Computed values

Calculations on Ba3Co2O6 (I4/mmm, No. 139) with MACE-MPA-0 (machine-learned potential) (remark: without LO-TO splitting) yield a highest-frequency Γ mode without LO–TO splitting of 492 1/cm.
Calculations on La3Ag2NiGa2Sn (Amm2, No. 38) with r2SCAN+rVV10 yield a mean atomic volume of 22.8 A^3/atom.